Simulation summary

r²SCAN run on H_O (one H on an O site) in amorphous InGaZnO4, q = +1, d(H–In) = 1.81 Å, 2.21 Å, d_min(H···O) = 2.70 Å (remark: a learned potential made the glass; this method's wavenumbers just missed their lab check) finished: frequency of the highest harmonic H mode = 1430 cm-1, Bader charge of H = -0.45 e